RhRbAs in P4/nmm | r2SCAN+rVV10 | V_zz at the As nucleus -5.82 ×10²¹ V/m² | quadrupole asymmetry parameter for arsenic 0.00 | size of the As NMR quadrupolar coupling C_Q 43.7 MHz | maximum arsenic nuclear quadrupole resonance (NQR) frequency 21.9 MHz
La2CoGa in Cmcm | DFT-r2SCAN | V_zz at the Co nucleus 4.98 ×10²¹ V/m² | quadrupole asymmetry parameter for cobalt 0.04 | size of the Co NMR quadrupolar coupling C_Q 50.6 MHz | maximum cobalt nuclear quadrupole resonance (NQR) frequency 10.8 MHz | V_zz at the Ga nucleus -6.01 ×10²¹ V/m² | quadrupole asymmetry parameter for gallium 0.81
NpSeBr9 in P21/m | r2SCAN+rVV10 | V_zz at the Se nucleus -13.8 ×10²¹ V/m² | quadrupole asymmetry parameter for selenium 0.30
TiFe22B6 in Fm-3m | DFT-r2SCAN | V_zz at the Ti nucleus 0.00 ×10²¹ V/m² | V_zz at the B nucleus 0.37 ×10²¹ V/m² | quadrupole asymmetry parameter for boron 0.00 | size of the B NMR quadrupolar coupling C_Q 0.363 MHz | maximum boron nuclear quadrupole resonance (NQR) frequency 0.182 MHz
ordered Cs0.75K0.25Cl in Cmmm | r2SCAN+rVV10 | V_zz at the K nucleus 0.43 ×10²¹ V/m² | quadrupole asymmetry parameter for potassium 0.35 | size of the K NMR quadrupolar coupling C_Q 0.633 MHz | maximum potassium nuclear quadrupole resonance (NQR) frequency 0.323 MHz
MoLaBa2O6 in C2/m | r2SCAN+U | V_zz at the Ba nucleus -3.56 ×10²¹ V/m² | quadrupole asymmetry parameter for barium 0.29 | size of the Ba NMR quadrupolar coupling C_Q 20.3 MHz | maximum barium nuclear quadrupole resonance (NQR) frequency 10.3 MHz | V_zz at the La nucleus -6.92 ×10²¹ V/m² | quadrupole asymmetry parameter for lanthanum 0.78
Li2TlCoO4 in I-42m | r2SCAN+U | V_zz at the Co nucleus -16.6 ×10²¹ V/m² | quadrupole asymmetry parameter for cobalt 0.00 | size of the Co NMR quadrupolar coupling C_Q 169 MHz | maximum cobalt nuclear quadrupole resonance (NQR) frequency 36.2 MHz | V_zz at the O nucleus 7.25 ×10²¹ V/m² | quadrupole asymmetry parameter for oxygen 0.62
AgCs2Se6 in P-1 | r2SCAN+rVV10 | V_zz at the Cs nucleus -3.22 ×10²¹ V/m² | quadrupole asymmetry parameter for cesium 0.81 | size of the Cs NMR quadrupolar coupling C_Q 0.267 MHz | maximum cesium nuclear quadrupole resonance (NQR) frequency 0.053 MHz | V_zz at the Ag nucleus 13.2 ×10²¹ V/m² | quadrupole asymmetry parameter for silver 0.36